Q: What does rVV10 give for CuHSe in P-1?
A: The mean density of states in a window of roughly ±0.2 eV centred on E_F is 0.681 states/eV per atom.